* one Ti atom adsorbed on the bare (0001) surface of α-Al2O3: HSE06//r2SCAN+rVV10 (remark: the same calculation in r2SCAN+rVV10 missed its lab check on barriers) lowest hopping diffusion barrier 0.991 eV